Computed values

| crystal | symmetry | case | method | cell volume per atom [Å³/atom] |
|---|---|---|---|---|
| La2ScAlO6 | P4/mmm | at 8 GPa | CHGNet 0.3.0 (machine-learned potential) | 11.8 |
| shandite SnInCo₃S₂ | - | - | PET-OMat-S (machine-learned potential) | 15.7 |